Calculated properties

With transition-state theory on optB88-vdW//r2SCAN+rVV10, we obtain for the reaction [C5H13O2Si]* + Ru(tmm)(CO)3 → [C5H13O2Si]Ru(tmm)(CO)2* + CO (Ru(tmm)(CO)3 = tricarbonyl(trimethylenemethane)ruthenium) at a full inhibitor layer of trimethoxy(propyl)silane (bound by Si(nPr)(OMe)3 + H* → SiC5H13O2* + CH4O; 2.8 per nm²), less one molecule per cell, on amorphous SiO$_2$ with 4.1 OH/nm² (1.45 nm² surface unit cell, gas-phase pressure of 10 Pa) (remark: not checked against measurements; an unconfirmed saddle; one patch of a glass that a learned potential made; the slab has a lower form; with estimated vibrations) a log10 of the net rate per site in s⁻¹, ignoring competing reactions (150 °C) of -14.1, a log10 of the net rate per site in s⁻¹, ignoring competing reactions (250 °C) of -11.7 and a log10 of the net rate per site in s⁻¹, ignoring competing reactions (350 °C) of -10.0. Calculations on the reaction Hf(MeCp)2Me(OMe) → Hf(MeCp)2(OMe)* + Me* (Hf(MeCp)2Me(OMe) = methoxo(methyl)bis(methylcyclopentadienyl)hafnium) at a full inhibitor layer of butylphosphonic acid (bound by BuPO3H2 → PC4H10O3* + ½ H2; 5.4 per nm²), less one molecule per cell, on bare (110) face of tungsten (1.48 nm² surface unit cell, gas-phase pressure of 10 Pa) with transition-state theory on rev-vdW-DF2//r2SCAN+rVV10 (remark: not checked against measurements; from a constrained structure, not a true saddle; the final products' energy is unknown; the inhibitors move aside, over an unknown barrier; the reference layer relaxed to a lower form; with estimated vibrations) yield a log10 of the net rate per site in s⁻¹, ignoring competing reactions (150 °C) of -77.7, a log10 of the net rate per site in s⁻¹, ignoring competing reactions (250 °C) of -63.8 and a log10 of the net rate per site in s⁻¹, ignoring competing reactions (350 °C) of -54.4. Calculations on the reaction OH* + Hhfac → hfac* + H2O (Hhfac = hexafluoroacetylacetone (enol)) on amorphous Al$_2$O$_3$ with 7.2 OH/nm² (1.11 nm² surface unit cell, gas-phase pressure of 10 Pa) with transition-state theory on optB88-vdW//r2SCAN+rVV10 (remark: r2SCAN+rVV10 missed its lab check on sticking probabilities; no saddle was found; one patch of a glass that a learned potential made; the slab has a lower form; with estimated vibrations) yield a log10 of the net rate per site in s⁻¹, ignoring competing reactions (150 °C) of 2.3, a log10 of the net rate per site in s⁻¹, ignoring competing reactions (250 °C) of 2.1, a log10 of the net rate per site in s⁻¹, ignoring competing reactions (350 °C) of 2.0 and a log10 of the net rate per site in s⁻¹, ignoring competing reactions (450 °C) of 1.9. Calculations on the reaction Mo(cht)(CO)3 → Mo(cht)(CO)2* + CO (Mo(cht)(CO)3 = tricarbonyl(cycloheptatriene)molybdenum) at a full inhibitor layer of acetic acid (bound by AcOH + NH2* → C2H3O2* + NH3; 4.3 per nm²), less one molecule per cell, on amorphous Si3N4 with 4.3 NH2 and 4.3 NH per nm² (1.16 nm² cell, gas at 10 Pa) with transition-state theory on HSE06-D3(BJ)//r2SCAN+rVV10 (remark: not checked against measurements; its edge-sharing tetrahedra may be unusually reactive; one patch of a glass that a learned potential made; the slab has a lower form; with estimated vibrations) yield a log10 of the net rate per site in s⁻¹, ignoring competing reactions (150 °C) of -12.5, a log10 of the net rate per site in s⁻¹, ignoring competing reactions (250 °C) of -10.4 and a log10 of the net rate per site in s⁻¹, ignoring competing reactions (350 °C) of -8.9. Calculations on the reaction [C2H3O2]* + MoO2Cl2 → Cl* + [C2H3O2]MoO2Cl* at a full inhibitor layer of acetic acid (bound by AcOH → C2H3O2* + ½ H2; 7.6 per nm²), less one molecule per cell, on bare Ru(0001) (1.57 nm² cell, gas at 10 Pa) with transition-state theory on r2SCAN+rVV10 (remark: not checked against measurements; from a constrained structure, not a true saddle; the adsorbed precursor is ionized, so this holds only at about one per cell; the product can fall back, so it assumes a further step that takes 1 s; the top may be a constrained point on the way into the layer; with estimated vibrations) yield a log10 of the net rate per site in s⁻¹, ignoring competing reactions (250 °C) of -5.0, a log10 of the net rate per site in s⁻¹, ignoring competing reactions (400 °C) of -6.9 and a log10 of the net rate per site in s⁻¹, ignoring competing reactions (550 °C) of -8.1. With transition-state theory on optB88-vdW//r2SCAN+rVV10, we obtain for the reaction Ge-H* + PH3 → Ge-PH2* + H2 on germanium (100) surface, 2×1 dimer reconstruction, with one hydrogen atom on each dimer atom (1.28 nm² surface unit cell, gas-phase pressure of 10 Pa) (remark: r2SCAN+rVV10 missed its lab check on sticking probabilities; with estimated vibrations) a log10 of the net rate per site in s⁻¹, ignoring competing reactions (150 °C) of -18.3, a log10 of the net rate per site in s⁻¹, ignoring competing reactions (250 °C) of -14.5, a log10 of the net rate per site in s⁻¹, ignoring competing reactions (350 °C) of -11.9 and a log10 of the net rate per site in s⁻¹, ignoring competing reactions (450 °C) of -10.0. With transition-state theory on rev-vdW-DF2//r2SCAN+rVV10, we obtain for the reaction Si2Cl6 → Si(SiCl3)Cl2* + Cl* on bare (111) face of copper (0.88 nm² surface unit cell, gas-phase pressure of 10 Pa) (remark: this method missed its lab check on sticking probabilities; a lower, reacted state exists; with estimated vibrations) a log10 of the net rate per site in s⁻¹, ignoring competing reactions (150 °C) of -4.2, a log10 of the net rate per site in s⁻¹, ignoring competing reactions (250 °C) of -3.4, a log10 of the net rate per site in s⁻¹, ignoring competing reactions (350 °C) of -2.9 and a log10 of the net rate per site in s⁻¹, ignoring competing reactions (450 °C) of -3.1. With transition-state theory on r2SCAN+rVV10, we obtain for the reaction O-H* + Hf(NEtMe)4 → O-Hf(NEtMe)3* + HNEtMe (Hf(NEtMe)4 = tetrakis(ethylmethylamido)hafnium) at a full inhibitor layer of (dimethylamino)trimethylsilane (bound by SiMe3(NMe2) + H* → SiC3H9* + C2H7N; 2.5 per nm²), less one molecule per cell, on amorphous HfO2 with 6.7 OH per nm² (1.19 nm² cell, gas at 10 Pa) (remark: not checked against measurements; crowded by its periodic images; one patch of a glass that a learned potential made; the top may be a constrained point on the way into the layer; with estimated vibrations) a log10 of the net rate per site in s⁻¹, ignoring competing reactions (150 °C) of -1.0, a log10 of the net rate per site in s⁻¹, ignoring competing reactions (250 °C) of -2.5 and a log10 of the net rate per site in s⁻¹, ignoring competing reactions (350 °C) of -3.5.